Calculated properties

TbCoO3 in Pnma, (100) surface, 5.5 Å film by GGA-PBEsol => work function Φ 4.57 eV
PdTeI in P42/mmc, S substituting for Te, 1 in 8 by optB86b-vdW (remark: doubtful) => density of electronic states g(E) within roughly 0.4 eV on either side of the Fermi level 0.470 states/eV per atom